DFT results

A complex of B substituting for Si and P substituting for Si (BSi–PSi) in beta-Si₃N₄ (charge +1, spin 1/2, about C1 symmetry, nucleus: N with 3 Si at 1.74 Å, 2.83 Å from the atom with the most spin) was studied in DFT-HSE06, where its ¹⁴N HFC principal value Aii (lowest in magnitude) equals 0.83 MHz, its intermediate-magnitude principal value of the ¹⁴N hyperfine tensor equals 0.84 MHz, its ¹⁴N hyperfine A-tensor eigenvalue with the largest absolute value equals 15.8 MHz and its core-polarization contribution to the ¹⁴N isotropic hyperfine coupling constant equals -4.82 MHz.